* GaScCdSe2Te2 [C2, #5]: MACE-MPA-0 (machine-learned potential) (remark: without LO-TO splitting) highest-frequency Γ mode without LO–TO splitting 237 cm-1
* Bi2SnPbK2 [P3m1, #156]: DFT-PBEsol (remark: without LO-TO splitting) highest-frequency Γ mode without LO–TO splitting 146 cm-1